Calculated properties

According to vdW-DF2, the SiH2I2 adsorption complex on clean Pt(111) (coverage 0.94 per nm², reacted: split into SiH (on Pt), H (on Pt) and 2 × I (on Pt), 1 Si-H and 2 I-Si bonds opened) has a shortest bond from adsorbate Si to surface Pt of 2.32 Å.